AuO(110) in P21/c, film 14.0 angstroms in thickness
functional: SCAN+rVV10
computed energy band gap: 0.00 eV

TiIrZn2(110) in F-43m, film 10.8 angstroms in thickness
functional: HSE06
computed energy band gap: 0.00 eV